compound; symmetry; case; theory; result
Hf6ZrN7; No. 12; -; TM; DOS near EF (about ±0.4 eV) 0.312 states/eV per atom
B2 CoAl; No. 221; Al-site Ir, 1 out of 16; r2SCAN+rVV10; DOS near EF (about ±0.4 eV) 0.592 states/eV per atom
VAu4; Fmmm; neutral H interstitial, 30-atom cell; r2SCAN+D3(BJ)-ATM; "DOS near EF (about ±0.4 eV) 0.424 states/eV per atom; degree of spin polarisation around EF -0.47 %; total spin moment per cell 0.117 Bohr magnetons; largest atomic spin magnetic moment 2.074 Bohr magnetons"
Ti3Mo2Pt; No. 123; neutral Pt-on-Mo antisite, 24-atom simulation cell; DFT-r2SCAN; DOS near EF (about ±0.4 eV) 0.784 states/eV per atom